Q: What does optB86b-vdW+U give for Na2Mn3Cl8 in R-3m, No. 166 (up-up-down magnetic order)?
A: The magnetic moment is 0.4 μ_B/atom.

Task: estimate the WC result for MnFe2Al3 in Cmmm, No. 65 (under 8 GPa pressure).
Answer: theoretical VBM–CBM gap 0.0 eV

Task: estimate the PET-OMAD-S+D3(BJ) (machine-learned potential) result for Cd6S2SeTe3 in Cm, No. 8 (biaxially strained by +1% in the (001) plane).
Answer: elastic strain energy 0.960 meV/atom and ⟨σ∥⟩ (tension positive) 0.531 GPa

Task: estimate the r²SCAN-L result for HfW2N in P4/nmm, No. 129 (at the lattice parameters of HfTa2N).
Answer: N(E) within ~0.2 eV of EF 0.532 states/eV per atom

Task: estimate the r2SCAN meta-GGA result for Zr2Ir3CuSi4 in P-4m2, No. 115 (biaxially strained by +2% in the (001) plane).
Answer: N(E) within ~0.2 eV of EF 0.420 states/eV per atom and ⟨σ∥⟩ (tension positive) 2.150 GPa

Task: estimate the PET-OMat-S (machine-learned potential) result for CoPd2 in I4/mmm.
Answer: formation energy from the elements 0.0 eV per atom

Q: What does r2SCAN meta-GGA give for TiMnFe4 in F-43m, No. 216 (remark: doubtful)?
A: The N(E) within ~0.2 eV of EF is 0.527 states/eV per atom, the electron spin polarization in an energy window around EF is 27.41 % and the maximum local spin moment is 3.631 Bohr magnetons.

Task: estimate the HSE06 hybrid DFT result for Hf4Si5Ge3 in Cm, No. 8.
Answer: theoretical VBM–CBM gap 0.0 eV

Q: What does HSE06 hybrid DFT give for Cd2Zn4S2TeSe3 in Cm, No. 8 (under uniaxial strain of -2% in the [001] direction)?
A: The volume per atom is 25 Å3/atom.

Task: estimate the DFT (PBEsol) result for Li2ZnGeSe4 in I-42m.
Answer: formation energy from the elements -0.7 eV per atom

Q: What does WC give for Au2CdSnS4 in Pmn2_1, No. 31?
A: The theoretical VBM–CBM gap is 0.8 eV.

Task: estimate the BLYP result for LaIrBiO6 in P-31c, No. 163.
Answer: magnetic moment 0.1 μ_B/atom

Q: What does PET-OMat-S (machine-learned potential) give for SrIn4As2 in C2/m, No. 12?
A: The volume per atom is 28 Å3/atom.

Q: What does DFT (PBEsol) give for V5Cr3 in P4/mmm (remark: doubtful: two programs disagree under PBEsol)?
A: The reflectivity at 589 nm is 60.95 %, the real part of the complex refractive index at 589 nm is 4.090, the k (589 nm) is 3.998, the real part of the complex refractive index at 193 nm is 0.673 and the k (193 nm) is 2.306.

Q: What does r²SCAN+D3(BJ) give for Hf2PtSe3Te3 in Cm (+1.6% uniaxial strain along [100], other dimensions held)?
A: The elastic strain energy is 0.637 meV/atom and the uniaxial tensile stress (negative in compression) is 0.505 GPa.

Task: estimate the DFT (PBEsol) result for SrHOI in C2/m, No. 12.
Answer: electron band mass 0.30 mₑ